According to r²SCAN, beta-tellurium trioxide ((0001) plane strained biaxially by -3%, remaining dimensions unchanged) has a ΔE vs. the undeformed cell of 16.30 meV/atom and a mean in-plane stress σ∥ (positive = tensile) of -7.596 GPa. At the PBEsol+D3(BJ) level, MgHg4S4Se (R3m) ((0001) in-plane biaxial strain of +1.6%) shows a ΔE vs. the undeformed cell of 3.292 meV/atom and a mean in-plane stress σ∥ (positive = tensile) of 1.341 GPa. At the PBEsol level, InAl2N3 (I-4m2) ((001) plane strained biaxially by +1%, remaining dimensions unchanged) shows a ΔE vs. the undeformed cell of 2.611 meV/atom and a mean in-plane stress σ∥ (positive = tensile) of 3.748 GPa. According to PBEsol, NaLuO2 (P6_3/mmc) (+1% [1-100] uniaxial strain) has a ΔE vs. the undeformed cell of 0.910 meV/atom and a uniaxial normal stress (compression negative) of 2.212 GPa. At the PET-MAD-S 1.6 (machine-learned potential) level, LaAl2Si2 (P-3m1) ((0001) in-plane biaxial strain of +2%) shows a ΔE vs. the undeformed cell of 6.509 meV/atom and a mean in-plane stress σ∥ (positive = tensile) of 2.306 GPa. According to PBEsol, BeZnGe2As4 (I-4) (+0.5% uniaxial strain along [110]) has a ΔE vs. the undeformed cell of 0.193 meV/atom and a uniaxial normal stress (compression negative) of 0.590 GPa. At the WC level, AgCu5 (P4/mmm) (-0.75% [110] uniaxial strain) (remark: doubtful: the k-mesh, or the interpolation on it, may be too coarse) shows a ΔE vs. the undeformed cell of 0.629 meV/atom and a uniaxial normal stress (compression negative) of -0.873 GPa. At the r²SCAN level, kesterite Cu2ZnGeTe4 (-1% [100] uniaxial strain) shows a ΔE vs. the undeformed cell of 0.391 meV/atom and a uniaxial normal stress (compression negative) of -0.462 GPa. At the MACE-MPA-0 (machine-learned potential) level, C54 titanium disilicide ((001) in-plane biaxial strain of -3.6%) shows a ΔE vs. the undeformed cell of 35.12 meV/atom and a mean in-plane stress σ∥ (positive = tensile) of -12.62 GPa. At the SevenNet-l3i5 (machine-learned potential) level, Ti2RhPtGa2 (P-6m2) (+0.8% biaxial strain in the (0001) plane) shows a ΔE vs. the undeformed cell of 1.675 meV/atom and a mean in-plane stress σ∥ (positive = tensile) of 2.168 GPa. According to MACE-MPA-0 (machine-learned potential), α-calcium (+3% [111] uniaxial strain) has a ΔE vs. the undeformed cell of 4.252 meV/atom and a uniaxial normal stress (compression negative) of 1.051 GPa. According to r²SCAN+SOC, Ge5SSeTe3 (Cm) ((001) in-plane biaxial strain of +2%) has a ΔE vs. the undeformed cell of 3.211 meV/atom and a mean in-plane stress σ∥ (positive = tensile) of 0.956 GPa. According to PET-OMat-S (machine-learned potential), Cd3Zn2Te5 (R3m) (+3% uniaxial strain along [11-20], other dimensions held) has a ΔE vs. the undeformed cell of 5.405 meV/atom and a uniaxial normal stress (compression negative) of 1.675 GPa. According to AM05, CuZn2GaTe4 (I-42m) ((100) in-plane biaxial strain of +1.6%) has a ΔE vs. the undeformed cell of 2.863 meV/atom and a mean in-plane stress σ∥ (positive = tensile) of 1.047 GPa. According to r²SCAN+D3(BJ)-ATM, B6Sb5P (P31m) (+4.5% [11-20]/[0001] shear strain) has a ΔE vs. the undeformed cell of 8.982 meV/atom and a shearing stress of 3.835 GPa. At the r²SCAN level, GaAl3N4 (P-4m2) (-3.6% biaxial strain in the (001) plane) shows a ΔE vs. the undeformed cell of 28.33 meV/atom and a mean in-plane stress σ∥ (positive = tensile) of -12.21 GPa. At the PBEsol level, TaAsO5 (P4/nmm) (-1.2% uniaxial strain along [110]) shows a ΔE vs. the undeformed cell of 0.865 meV/atom and a uniaxial normal stress (compression negative) of -1.786 GPa. According to PBEsol, Fr3CsPt2H4 (Amm2) ((100) in-plane biaxial strain of -1.5%) has a ΔE vs. the undeformed cell of 1.544 meV/atom and a mean in-plane stress σ∥ (positive = tensile) of -0.673 GPa. According to PET-OMat-S (machine-learned potential), Cs2PuCl6 (dicesium plutonium hexachloride) (P-3m1) ((11-20) in-plane biaxial strain of +1.6%) has a ΔE vs. the undeformed cell of 0.896 meV/atom and a mean in-plane stress σ∥ (positive = tensile) of 0.250 GPa. At the PBEsol level, CsClF6 (R-3m) (+2% [11-20] uniaxial strain) shows a ΔE vs. the undeformed cell of 0.225 meV/atom and a uniaxial normal stress (compression negative) of 0.189 GPa. According to PBEsol, AgInGa4S4Se4 (P-42m) (+2.25% shear strain between [110] and [001]) has a ΔE vs. the undeformed cell of 0.713 meV/atom and a shearing stress of 0.435 GPa. At the LDA level, Pb2CdI6 (P-31m) ((0001) in-plane biaxial strain of -1.5%) shows a ΔE vs. the undeformed cell of 2.011 meV/atom and a mean in-plane stress σ∥ (positive = tensile) of -0.578 GPa. According to HSE06, Sn2GeSi9 (P3m1) (+1.2% [0001] uniaxial strain) has a ΔE vs. the undeformed cell of 1.840 meV/atom and a uniaxial normal stress (compression negative) of 2.164 GPa. At the MACE-MPA-0 (machine-learned potential) level, In2MnZnF6 (Fm-3m) ((110) plane strained biaxially by +2%, remaining dimensions unchanged) shows a ΔE vs. the undeformed cell of 5.618 meV/atom and a mean in-plane stress σ∥ (positive = tensile) of 2.732 GPa.